DFT results

tetragonal Ni3P by DFT-r2SCAN => formation energy from the elements -0.44 eV per atom; vs experimental value: formation enthalpy = -200.2 kJ/mol, or -0.5187 eV/atom (298 K, relative to white phosphorus)